Simulation summary

| Formula | Symmetry | System | Theory | Electron effective mass m* [mₑ] |
|---|---|---|---|---|
| MgZnO2 | Pmmn | +1.2% uniaxial strain along [001] | GGA-PBE | 0.25 |